Calculated properties

crystal	space group	case	method	remark	result
non-crystalline In–Ga–Zn oxide with [In]:[Ga]:[Zn] = 1:2:1	-	Ga atom (bonded to 5 O at 1.90 to 1.95 Å), defect-free, quenched sample 3	r2SCAN meta-GGA	such values missed their lab check; a learned potential made the glass	C_Q(⁷¹Ga) 22.7 MHz; asymmetry parameter η of the electric field gradient tensor 0.22
surface reaction CHNH2* → CNH2* + H* on the Ni-terminated δ-Ni2Si(100) surface (axes b < a < c)	-	-	RPBE//rev-vdW-DF2	-	Ea from the adsorbed reactant 0.67 eV
CaF2	Fm-3m	Cl at an interstitial site	G0W0@r²SCAN + r²SCAN relaxation energies	a lower state may be missing; the host's gap may be too narrow; not converged with the cell's size; not checked against measurements	E(+1/-1) - E_VBM 3.68 eV
RuAl	Pm-3m	Li substituting for Ru	r2SCAN meta-GGA	-	Bader charge on Li 0.83 e; atomic magnetic moment of lithium 0.0 μB; defect relaxation volume 1.5 Å3; nearest Li–Al separation 2.66 Å; nearest Li–Ru separation 2.94 Å